Ag2CdZn3Ga2S8 (P1) by HSE → calculated band gap Eg 2.6 eV
Cu7Ag (Fm-3m) by r²SCAN → calculated band gap Eg 0.0 eV
Rb2SeS (P31m) by HSE → calculated band gap Eg 2.2 eV
Li4Ti11O24 (P1) by HSE → calculated band gap Eg 4.3 eV